{"compound": "CsCeAgSe₃", "space_group": "No. 11", "method": "r2SCAN+rVV10", "m_h* (∥ b) [m0]": 0.53}
{"compound": "LaAu2Ge2", "space_group": "I4/mmm", "method": "r²SCAN", "unscreened Drude plasma energy [eV]": 4.93, "lowest bare plasma energy over all polarisations [eV]": 4.77, "position of the lowest plasmon resonance [eV]": 12.99, "percentage of solar radiation absorbed by an opaque slab [%]": 44, "T_vis of a 10 nm film [%]": 23, "spectral width of the hyperbolic regime [eV]": 0.00}
{"compound": "SrHg₂CdF₈", "space_group": "No. 119", "method": "r²SCAN", "ΔE_f [eV per atom]": -2.48}
{"compound": "HfCuSi", "space_group": "No. 62", "method": "r²SCAN", "shear modulus of elasticity [GPa]": 94.5, "elastic modulus [GPa]": 238, "Poisson's ratio": 0.26, "density [g/cm3]": 9.98, "K [GPa]": 165, "universal elastic anisotropy (A_U)": 0.20}
{"compound": "MgH2Se2O8", "space_group": "P21/c", "method": "r2SCAN shifted to the HSE06 gap", "refractive index extrapolated to infinite wavelength": 1.64, "high-frequency relative permittivity": 2.69, "589 nm refractive index": 1.66, "birefringence Δn at long wavelengths": 0.039, "optical birefringence at 589 nm": 0.040, "constringence": 56}
{"compound": "Sc2MgRh2", "space_group": "Immm", "method": "r²SCAN", "plasma frequency ω_p [eV]": 4.26, "square root of the mean-square Fermi velocity [×10⁵ m/s]": 4.65, "ρ·λ [×10⁻¹⁶ Ω m²]": 13.4, "ħω_p,min [eV]": 3.80, "largest intraband plasma frequency [eV]": 4.84, "ρ × λ (best axis) [×10⁻¹⁶ Ω m²]": 10.5}
{"compound": "YSc6Zr", "space_group": "P-6m2", "method": "r²SCAN", "⟨V_Bader⟩(Y) [Å3]": 30.1, "⟨V_Bader⟩(Sc) [Å3]": 19.9, "⟨V_Bader⟩(Zr) [Å3]": 52.8}
{"compound": "Cs₂PoSe", "space_group": "No. 62", "method": "r2SCAN+rVV10", "calculated lowest direct energy gap with spin–orbit effects [eV]": 1.61}
{"compound": "Cs₂Li₂TiTe₄", "space_group": "No. 21", "method": "r2SCAN+rVV10", "shear modulus of elasticity [GPa]": 10.0, "elastic modulus [GPa]": 24.9, "Poisson's ratio": 0.24, "density [g/cm3]": 4.31, "K [GPa]": 16.2, "universal elastic anisotropy (A_U)": 0.31}
{"compound": "NaBa3Tc2O9", "space_group": "P-3m1", "method": "HSE", "maximum absolute site-projected moment within Tc spheres [Bohr magnetons]": 0.85, "maximum absolute site-projected moment within O spheres [Bohr magnetons]": 0.13}
{"compound": "Y2Zn5Al3", "space_group": "Ibam", "method": "r²SCAN", "mean ε2 over 800–2500 nm (interband only, no Drude term)": 21}
{"compound": "LaRhPtGa₂", "space_group": "No. 129", "method": "r²SCAN", "N(E_F) [per eV per atom]": 0.43}